Calculated properties

crystal & space group & system & theory & remark & isotropic ¹⁷⁷Hf hyperfine coupling a [MHz] & axial ¹⁷⁷Hf hyperfine coupling b (A∥ = a + 2b) [MHz] \\
\hline
polar orthorhombic HfO$_{2}$ & Pca2$_{1}$, #29 & (C$_{O}$ + C$_{O}$) complex, charge -1, spin 1/2, on the O site with 4 Hf at a mean 2.18 Å and the O site with 4 Hf at a mean 2.18 Å, about C1 symmetry, nucleus: Hf with 6 O at 2.04 to 2.26 Å and 1 C at 2.45 Å, 3.55 Å from the atom with the most spin, mean of 2 alike & DD-PBE0 on HSE06 geometries & hardly checked against measurements for such a metal; the electron may be partly the host's own; the orbital term is left out, and may be large; the isotropic part lacks core polarization & 85.0 & 5.85 \\